Crystal  Space group  System  Method  Remark  Result
Zr3O  R32  crystal structure from r2SCAN  PBEsol + Boltzmann transport with a constant relaxation time  the same calculation in r2SCAN missed its lab check on Hall coefficients for a constant mean free path; so anisotropic that a polycrystal's value can lie far from the mean  low-field ordinary Hall constant at 295 K for a field applied along the a direction (positive if hole-like) -4.18 ×10⁻¹⁰ m³/C; normal Hall coefficient at 295 K in a weak magnetic field parallel to c (negative for n-type conduction) 9.50 ×10⁻¹⁰ m³/C; orientation-averaged normal Hall coefficient at 295 K (low field, negative for n-type conduction) 0.376 ×10⁻¹⁰ m³/C
tetragonal (P42/nmc) HfO2 with In on 6.25% of the cation sites and Ta on 6.25% of the cation sites  -  stress-free, one quasi-random Hf28In2Ta2O64 cell  DFT (PBEsol)  not checked against measurements  computed E_gap (counting any defect levels) 3.8 eV